{"compound": "monoclinic TiZrO4Br4", "space_group": "No. 5", "method": "r2SCAN+D3(BJ)", "volume [Å³ per atom]": 22.3}